Simulation summary

r2SCAN+SOC gives a PtSbSe(010) slab (Pmn2$_{1}$, #31) (film thickness 15.5 Å) a D(E) averaged from about 0.2 eV below to about 0.2 eV above E$_{F}$ of 0.488 states/eV per atom. r2SCAN gives an Au$_{2}$AgZn(10$\bar{1}$0) slab (R$\bar{3}$m, #166) (film thickness 8.4 Å) (remark: doubtful: the cells may differ in a second way, such as a distortion that only some of them made, so their differences needn't come from the stated change) a D(E) averaged from about 0.2 eV below to about 0.2 eV above E$_{F}$ of 0.263 states/eV per atom. r2SCAN predicts that Ca$_{5}$AuZn$_{4}$ (P4/mmm, #123) has a D(E) averaged from about 0.2 eV below to about 0.2 eV above E$_{F}$ of 0.650 states/eV per atom. rev-vdW-DF2 gives a Ti$_{2}$WCu$_{4}$Al(100) slab (P2$_{1}$/m, #11) (film thickness 11.6 Å) a D(E) averaged from about 0.2 eV below to about 0.2 eV above E$_{F}$ of 0.927 states/eV per atom. r2SCAN predicts that a MgPt$_{2}$Si$_{2}$(010) slab (C2/m, #12) (film thickness 10.3 Å) has a D(E) averaged from about 0.2 eV below to about 0.2 eV above E$_{F}$ of 0.364 states/eV per atom. PBEsol gives a CaRhBi(100) slab (Pnma, #62) (film thickness 14.6 Å) a D(E) averaged from about 0.2 eV below to about 0.2 eV above E$_{F}$ of 0.557 states/eV per atom. MS0 gives the (11-20) surface of Sc2PBi (R3m) (7.4 Å film) a D(E) averaged from about 0.2 eV below to about 0.2 eV above E$_{F}$ of 0.575 states/eV per atom. r2SCAN gives a CaPd$_{2}$InGa(100) slab (P4/nmm, #129) (film thickness 4.3 Å) a D(E) averaged from about 0.2 eV below to about 0.2 eV above E$_{F}$ of 0.480 states/eV per atom. HISS predicts that a CuPSe(001) slab (Pnma, #62) (film thickness 10.7 Å) has a D(E) averaged from about 0.2 eV below to about 0.2 eV above E$_{F}$ of 0.351 states/eV per atom. r2SCAN predicts that NbWAl6 (C2/m) has a D(E) averaged from about 0.2 eV below to about 0.2 eV above E$_{F}$ of 0.393 states/eV per atom. r2SCAN gives a Fe$_{4}$Co(010) slab (Fmmm, #69) (film thickness 4.0 Å) a D(E) averaged from about 0.2 eV below to about 0.2 eV above E$_{F}$ of 0.836 states/eV per atom and a highest spin moment of any atom of 3.018 μB. rVV10 predicts that a 2D slab of TiMoSe$_{4}$ (Cm, #8) (1L nanosheet) has a D(E) averaged from about 0.2 eV below to about 0.2 eV above E$_{F}$ of 0.627 states/eV per atom. r2SCAN predicts that an AuIn$_{8}$(110) slab (I4/mmm, #139) (film thickness 13.9 Å) has a D(E) averaged from about 0.2 eV below to about 0.2 eV above E$_{F}$ of 0.407 states/eV per atom. r2SCAN+rVV10 gives ZrMoS$_{2}$Te$_{2}$ (Cm, #8) a D(E) averaged from about 0.2 eV below to about 0.2 eV above E$_{F}$ of 0.627 states/eV per atom. PBEsol predicts that a HfTaB$_{4}$(11$\bar{2}$0) slab (P6/mmm, #191) (film thickness 4.7 Å) has a D(E) averaged from about 0.2 eV below to about 0.2 eV above E$_{F}$ of 0.427 states/eV per atom. HSE06 predicts that NbRuNiAl (F-43m) has a D(E) averaged from about 0.2 eV below to about 0.2 eV above E$_{F}$ of 0.672 states/eV per atom and a mean magnitude of the group velocity on the Fermi surface of 3.969 10⁵ m/s.